According to transition-state theory on rev-vdW-DF2//r²SCAN+rVV10, tetraisopropoxohafnium adsorbed on amorphous HfO2 with 6.7 OH per 100 Å² of surface (2.39 nm² supercell, gas pressure 10 Pa) (remark: not checked against measurements; one patch of a glass that a learned potential made) has a log10 θ_eq of the intact molecule at 250 °C, neglecting reactions of 0.0.
According to transition-state theory on rev-vdW-DF2//r²SCAN+rVV10, the reaction Rh(acac)3 → C15H20O6Rh* + H* (by C-H scission; Rh(acac)3 = tris(acetylacetonato)rhodium) at a full inhibitor layer of aniline (bound by aniline → C6H6N* + ½ H2; 1.9 per nm²) on Ru(0001) (clean surface) (1.57 nm² supercell, gas pressure 10 Pa) (remark: not checked against measurements; with estimated vibrations) has an activation energy for reaction out of the adsorbed state from the Arrhenius equation at 250 °C of 0.47 eV, a log10 of the first-order rate constant for reaction of the adsorbed species, in s⁻¹, at 250 °C of 4.6, a lg(k_rev/s⁻¹), T = 250 °C of 5.6 and a decadic logarithm of the reaction probability per incident molecule at 250 °C of -7.3.
According to transition-state theory on optB88-vdW//r²SCAN+rVV10, MoCl5 adsorbed on a full inhibitor layer of 1-octanethiol (bound by OctSH → C8H17S* + ½ H2; 5.6 per nm²), less one molecule per cell, on clean TiN(100) (1.78 nm² supercell) (remark: not checked against measurements; the adsorbed precursor is ionized, so this holds only at about one per cell; the reference layer relaxed to a lower form; with estimated vibrations) has an Arrhenius activation energy for molecular desorption (400 °C) of 0.99 eV, a log10 of the rate constant for non-dissociative desorption in s⁻¹ at 250 °C of 7.2, a log10 of the rate constant for non-dissociative desorption in s⁻¹ at 400 °C of 9.4 and a log10 of the rate constant for non-dissociative desorption in s⁻¹ at 550 °C of 10.7.
According to ωB97M-V//r²SCAN+rVV10, the reaction [C7H5O2]* + HfCl4 → Cl* + [C7H5O2]HfCl3 at a full inhibitor layer of benzoic acid (bound by PhCOOH + OH* → C7H5O2* + H2O; 3.4 per nm²) on amorphous SiO2 with 4.1 OH per 100 Å² of surface (1.45 nm² supercell) (remark: not checked against measurements; one patch of a glass that a learned potential made; the slab has a lower form) has a reaction energy to the adsorbed products, relative to the separated reactants of -0.52 eV and a reaction energy between isolated reactants and isolated products of 0.42 eV.
According to transition-state theory on optB88-vdW//r²SCAN+rVV10, the reaction Hf(NMe2)4 → C8H23HfN4* + H* (by C-H scission; Hf(NMe2)4 = tetrakis(dimethylamido)hafnium) at a full inhibitor layer of benzoic acid (bound by PhCOOH → C7H5O2* + ½ H2; 2.0 per nm²), less one molecule per cell, on W(110) (clean surface) (1.48 nm² supercell, gas pressure 10 Pa) (remark: not checked against measurements; assumes that the H is carried off; with estimated vibrations) has a log10 of the net turnover frequency in s⁻¹ at 150 °C, neglecting competing reactions of 4.1, a log10 of the net turnover frequency in s⁻¹ at 250 °C, neglecting competing reactions of 4.1 and a log10 of the net turnover frequency in s⁻¹ at 350 °C, neglecting competing reactions of 4.0.